Simulation summary

1. NbVO5 [Pmn21]: PET-MAD-S 1.6+D3(BJ) (machine-learned potential) incompressibility 116 GPa
2. AuCoGeSi [Pmn2<sub>1</sub>, No. 31]: MACE-MPA-0 (machine-learned potential) Voigt–Reuss–Hill shear modulus 29.68 GPa, Hill-averaged Young's modulus 82.32 GPa
3. intermetallic CuAg<sub>5</sub>GaSn [Amm2, No. 38]: PET-OMat-S (machine-learned potential) Voigt–Reuss–Hill shear modulus 14.10 GPa, Hill-averaged Young's modulus 39.83 GPa, highest Gamma-point phonon wavenumber of the calculated cell 158.6 cm⁻¹, alloy formation enthalpy from the P-6m2 parent compounds Cu<sub>6</sub>GaSn and Ag<sub>6</sub>GaSn 36.60 meV per atom, Poisson's ratio (Hill) 0.412, polycrystalline longitudinal sound velocity 3.196 km/s
4. NbTi<sub>3</sub>Si<sub>4</sub> (niobium titanium silicide) [Pmmm, No. 47], neutral Si vacancy (site 2 of 2), 32-atom cell: DFT-LDA mean radial displacement of the defect's first coordination shell (positive outward) -0.029 Å, greatest distance moved by any host atom 0.077 Å
5. HfTiV<sub>2</sub>Si<sub>8</sub> (hafnium titanium vanadium silicide) [Cm, No. 8]: GGA-PBEsol (remark: doubtful: it includes the strain energy of another functional's geometry) alloy formation enthalpy from the Amm2 parent compounds TiVSi<sub>4</sub> and HfVSi<sub>4</sub> 9.430 meV per atom
6. Zn<sub>2</sub>SSe [P3m1, No. 156]: revPBE+D3(BJ) calculated minimum direct band gap 1.523 eV
7. cubic BP, neutral Li interstitial, 54-atom cell, P-rich: PW91 (remark: doubtful: it includes the strain energy of another functional's geometry) defect formation energy 2.09 eV
8. Ga<sub>2</sub>AlP<sub>3</sub> (gallium aluminum phosphide) [I-4m2, No. 119], (100) facet, 3.9 Å film: HSE06@PBE electron affinity 3.45 eV
9. fcc Ti (110) surface, 10.0 Å film: PW91 (remark: doubtful: it includes the strain energy of another functional's geometry) surface energy 1.84 J/m2; vs experimental value: Ti (phase not stated): mean surface energy 1.69 J/m² (solid-vapor, at the melting point)
10. InP (indium phosphide): HSE06@PBE calculated minimum direct band gap 1.362 eV; vs experimental value: band gap 1.35 eV (sphalerite, at Γ)
11. FeNiB2 [P21/m]: GGA-PBE (remark: doubtful: it includes the strain energy of another functional's geometry) formation enthalpy -0.34 eV atom⁻¹
12. Y<sub>4</sub>Bi<sub>3</sub>Sb (yttrium bismuth antimonide) [Pm-3m, No. 221]: MACE-MPA-0 (machine-learned potential) formation enthalpy -0.97 eV atom⁻¹